When Ga2AlN2P (space group P3m1) is calculated with TM (remark: doubtful: the cell isn't fully relaxed), the energy of formation is -0.46 eV/atom.